Simulation summary

Formula; Symmetry; Case; Functional; Atomic volume [A^3/atom]
Ti₄CN; I4̄m2; under uniaxial strain of +1% in the [100] direction; LDA; 12.4
B₂NSb; Cmm2; -; r2SCAN+D3(BJ); 15.6